First-principles data

trigonal Bi1 Co2 Hf1 (space group No. 143) | r2SCAN+rVV10 (remark: the magnetic order is undecided) | net magnetic moment μ: 0.47 Bohr magnetons per atom
Sr4S3 (space group R-3m) | DFT-r2SCAN | maximum local magnetic moment: 0.17 Bohr magnetons | J_s: 0.00 T | unsigned degree of spin polarisation at E_F: 7 %
monoclinic Mg1 Na1 O6 Sc1 W1 (space group No. 4) | r2SCAN, quasi-harmonic to first order | average linear CTE at 300 K (r2SCAN): 10.4 ×10⁻⁶ K⁻¹ | r²SCAN mean coefficient of linear thermal expansion (CLTE) between 300 and 1000 K: 12.0 ×10⁻⁶ K⁻¹ | r2SCAN Grüneisen parameter γ at 300 K: 1.52 | r2SCAN thermal pressure coefficient at 300 K: 4.37 MPa/K | α_a (300 K, r2SCAN): 10.9 ×10⁻⁶ K⁻¹ | α_b (300 K, r2SCAN): 6.8 ×10⁻⁶ K⁻¹
CsRuClO6 (space group P-1) | DFT-r2SCAN | computed smallest direct gap: 0.30 eV
anti-CdCl2-type cesium oxide (011̄8) | DFT-r2SCAN | surface energy: 0.12 J/m²
CuNiRu2O6 (space group P-1) | r2SCAN+U | cell volume per atom: 10.5 Å³/atom
monoclinic Al4 O12 Ru3 (space group No. 14) | DFT-r2SCAN | net magnetic moment μ: 0.00 Bohr magnetons per atom
Zr2PtSb4 (space group P21/m) | r2SCAN+rVV10 | formation enthalpy: -0.68 eV/atom